First-principles data

## amorphous SiO2 with 4.1 OH per nm², reaction MoF6 → MoF5* + F* at a full inhibitor layer of ethanol (bound by EtOH + OH* → C2H5O* + H2O; 3.4 per nm²), 1.45 nm² cell
r²SCAN+rVV10 results
remark: one patch of a glass that a learned potential made; the slab has a lower form
interatomic distance between the reacting molybdenum and oxygen atoms at the transition state: 2.23 angstrom
interatomic distance between the reacting fluorine and silicon atoms at the transition state: 2.07 angstrom
interatomic distance between the reacting molybdenum and fluorine atoms at the transition state: 1.97 angstrom
interatomic distance between the reacting oxygen and silicon atoms at the transition state: 1.75 angstrom

## amorphous Si3N4 with 4.3 NH2 and 4.3 NH per nm², reaction [CH3O3S]* + MoCl5 → Cl* + [CH3O3S]MoCl4 at a full inhibitor layer of methanesulfonic acid (bound by MeSO3H + NH2* → CH3SO3* + NH3; 3.4 per nm²), 1.16 nm² cell
r²SCAN+rVV10 results
remark: one patch of a glass that a learned potential made; the slab has a lower form
interatomic distance between the reacting molybdenum and oxygen atoms at the transition state: 3.61 angstrom
interatomic distance between the reacting chlorine and silicon atoms at the transition state: 2.55 angstrom
interatomic distance between the reacting molybdenum and chlorine atoms at the transition state: 2.46 angstrom
interatomic distance between the reacting oxygen and silicon atoms at the transition state: 1.93 angstrom

## amorphous Al2O3 with 7.2 OH per nm², reaction [C5H7O2]* + Mo(CO)6 → [C5H7O2]Mo(CO)5* + CO at a full inhibitor layer of acetylacetone (enol) (bound by Hacac + OH* → C5H7O2* + H2O; 3.6 per nm²), less one molecule per cell,, 1.11 nm² cell
r²SCAN+rVV10 results
remark: one patch of a glass that a learned potential made; the slab has a lower form
interatomic distance between the reacting molybdenum and oxygen atoms at the transition state: 2.74 angstrom
interatomic distance between the reacting molybdenum and carbon atoms at the transition state: 2.92 angstrom